Computed values

crystal	symmetry	functional	remark	energy of mixing from SeICl and SeIBr in the P1 structure [meV/atom]
Se4I4BrCl3	P1	r2SCANh	doubtful: it includes the strain energy of another functional's geometry	0.749